Crystal & System & Functional & Remark & Result \\
\hline
neutral Al atom interacting with a neutral In atom in vacuum & sign convention: + for a positive In end, state: lowest found & scalar-relativistic r2SCAN & - & permanent dipole moment (PDM) at R = 1.1 Å -0.31 D; permanent dipole moment (PDM) at R = 1.2 Å -0.24 D; permanent dipole moment (PDM) at R = 1.3 Å -0.17 D; permanent dipole moment (PDM) at R = 1.4 Å -0.10 D; permanent dipole moment (PDM) at R = 1.5 Å -0.03 D; permanent dipole moment (PDM) at R = 1.6 Å 0.02 D \\
intermediate of the gas-phase reaction Si(CH3)3(N(CH3)2) + Si(NH2)4 → Si(CH3)3(NH2) + Si(NH2)3(N(CH3)2) & singlet, with both the old and the new bonds; second reactant: a molecular model of an amino group; surface modeled: silicon nitride & PW6B95-D3(BJ)//ωB97X-D3(BJ) & not checked against measurements & enthalpy relative to the separated reactants at 298 K 93.2 kJ/mol \\
Rh adatom on Ru(10$\bar{1}$0) & - & RPBE & the same calculation in r2SCAN+rVV10 missed its lab check on metal adatoms; the program warned about an electronic state; the slab's magnetism may be an artefact & adatom adsorption energy E$_{ads}$ (gas-phase atom as zero, negative if bound) -5.014 eV \\
CuAu-ordered AlAs$_{2}$Ga & H$_{i}$ defect, chemically ordered alloy & hybrid DFT (HSE06) & - & nearest-neighbor H-As distance (charge state +1) 1.51 Å; nearest-neighbor H-Al distance (charge state -1) 1.82 Å \\
gas-phase reaction Ge(NEt2)4 + H2S → Ge(NEt2)3(SH) + HNEt2 & - & transition-state theory on r2SCAN-D4//PBE0-D3(BJ) & not checked against measurements; a lower saddle may have been missed; the barrier from the reactants' complex may be much higher & log10 of the reaction frequency per molecule (s⁻¹) in 100 Pa of co-reactant at 200 °C -8.8; log10 of the reaction frequency per molecule (s⁻¹) in 100 Pa of co-reactant at 300 °C -7.1; log10 of the reaction frequency per molecule (s⁻¹) in 100 Pa of co-reactant at 400 °C -5.8 \\
amorphous mixed oxide of indium, gallium and zinc in the atomic proportions 2:3:1 & In atom (neighbours O at 2.10, 2.12, 2.13, 2.25 and 2.27 Å; nearest metal Ga at 3.09 Å; 4.74 Å from the defect) at an O vacancy (charge +1; the missing O was bonded to 1 In, 1 Ga and 1 Zn; nearest metals In at 1.9 Å, Zn at 2.3 Å, Ga at 2.6 Å, In at 3.0 Å and In at 3.2 Å) & LAK on r2SCAN geometries & a learned potential made the glass; this form is never the stable one in HSE06 & s-orbital spin population in the atom's PAW sphere 0.003 electrons; atomic p spin population (PAW sphere) 0.001 electrons; d-orbital spin population in the atom's PAW sphere 0.000 electrons \\
amorphous In-Ga-Zn oxide (In:Ga:Zn = 2:1:1) & O atom (bonded to 3 In and 1 Zn; 3.69 Å from the defect) at an O vacancy holding one H (charge -1; as H on metal; the missing O was bonded to 1 In and 2 Ga; nearest metals Ga at 1.9 Å, In at 2.0 Å, Ga at 2.7 Å, Zn at 3.1 Å and Zn at 3.3 Å) & LAK on r2SCAN geometries & such values missed their lab check; a learned potential made the glass; it may ionize in a larger cell; metals trap two of the electrons, and in HSE06 such forms are almost never as stable as charge +1 & ¹⁷O NMR quadrupolar coupling parameter C_Q 2.58 MHz \\
SiO$_{2}$/Si$_{3}$N$_{4}$ & N atom (bonded to 3 Si at 1.73 to 1.80 Å; 6.7 Å into the amorphous Si3N4 from the interface) in a stack & PBEsol ΔSCF on HSE06 geometries & atoms' shifts narrowly missed their lab check; one small model of the interface & core-level shift (CLS) of N 1s from its mean binding energy at interior sites of the amorphous Si$_{3}$N$_{4}$ 0.15 eV; initial-state N 1s CLS (vs. a-Si$_{3}$N$_{4}$ interior average) 0.17 eV; final-state contribution to the N 1s core-level shift relative to the mean line inside the amorphous Si$_{3}$N$_{4}$ -0.02 eV \\
free-standing (001) slab of tetragonal (P42/nmc) ZrO$_{2}$ with 6 cation layers & Miller indices based on a 3.6 × 3.6 × 5.2 Å unit cell, each surface carrying 1 extra O in peroxide form per 26 Å² cell & r2SCAN+rVV10 & not checked against measurements & surface formation energy (mean of both faces, relative to the crystal and free O2 at 0 K) 1.60 J m-2; excess energy over the bulk monoclinic (P21/c) polymorph and free O$_{2}$ molecules at 0 K 491.1 meV per cation; ΔE$_{bulk}$ of the parent phase relative to the m-phase (P21/c) 60.9 meV per cation; ΔE$_{rxn}$ for bare film + O$_{2}$ → surface peroxide, per O added (negative if exothermic) -0.078 eV; magnitude of the vacuum potential step across the slab 0.00 eV; ΔIP vs. bare film (bulk VBM reference, mean of both surfaces) 0.07 eV \\
3C-silicon carbide & La$_{Si}$ defect, defect charge -1, conc. 1E20 cm-3, temp. 300 K, relaxation-time approx., w/o free-carrier scattering & HSE06 (partly with r2SCAN force constants) + T-matrix and Boltzmann transport & the same calculation in r2SCAN missed its lab check on dopants that give free carriers; the defect's scattering is probably a little low; may not be converged in the phonon mesh; from a small supercell, whose images affect the defect strongly & 50% accumulation frequency of the lattice thermal conductivity 5.9 THz; phonon MFP at 50% thermal conductivity accumulation 97 nm \\
a-Al$_{2}$O$_{3}$/a-InGaZn$_{4}$O$_{7}$ interface with a nearby oxygen vacancy & 0.2 Å into the amorphous Al2O3 from interface 1, total charge +2, reaction: H in the O vacancy + H on a nearby anion → the vacancy + H2 & DFT (r2SCAN) & one path at one site in one model; not checked against measurements & forward energy barrier 1.43 eV; reverse activation energy 0.24 eV; E$_{FS}$ − E$_{IS}$ 1.19 eV \\
gaseous MoO2(OH) & name: hydroxodioxomolybdenum & binary-encounter-Bethe (BEB) theory on Hartree-Fock orbitals with an ωB97M-V threshold & not checked against measurements; Hartree-Fock's electronic state may differ from DFT's & maximum total ionisation cross section by electron impact 8.09 Å²; peak position of the electron-impact ionization cross section 97 eV \\